First-principles data

According to r2SCAN+rVV10 shifted to the HSE06 gap, monoclinic AlI2Cl in Cm has a direct absorption edge (α = 1 μm⁻¹) of 4.25 eV, a calculated excess of the optical onset over the energy gap of 0.83 eV, a direct absorption edge (α = 10 μm⁻¹) of 5.00 eV, an α_dir(589 nm) of 0.00 per μm and an ideal PCE at 0.5 μm absorber thickness (direct transitions only) of 0.5 %. At the r²SCAN level, trigonal ordered Cd0.5Zn0.5O in P3m1 shows a Cd 4d orbital occupancy per atom of 9.9, an occupied Cd 4d band center relative to the valence band maximum of -6.78 eV, a Zn 3d orbital occupancy per atom of 9.9, an occupied Zn 3d band center relative to the valence band maximum of -5.06 eV, an O 2p orbital occupancy per atom of 5.3 and an occupied O 2p band center relative to the valence band maximum of -2.58 eV. At the r2SCAN + SOC level, L12 trinickel aluminide shows an orbital moment of Ni for a-axis magnetisation of 0.019 Bohr magnetons. At the r²SCAN level, hexagonal LiTb5Sn3 in P6_3/mcm shows an enthalpy of formation of -0.69 eV per atom.